crystal, space group, theory, result
Zr5Sn3Te, "P6_3/mcm, No. 193", r2SCAN meta-GGA, average net Bader charge per Zr atom 1.14 e; average net Bader charge per Sn atom -1.54 e; average net Bader charge per Te atom -1.09 e
Cs2Rb3LiI6, "C2/m, No. 12", r2SCAN+rVV10, average net Bader charge per Cs atom 0.80 e; average net Bader charge per Rb atom 0.82 e; average net Bader charge per Li atom 0.93 e; average net Bader charge per I atom -0.83 e
NiCu5Au4, P4/mmm, r2SCAN meta-GGA, average net Bader charge per Ni atom -0.04 e; average net Bader charge per Cu atom 0.28 e; average net Bader charge per Au atom -0.34 e
AuSb2S2, P21/m, r2SCAN+rVV10, average net Bader charge per Au atom -0.37 e; average net Bader charge per Sb atom 1.02 e; average net Bader charge per S atom -0.84 e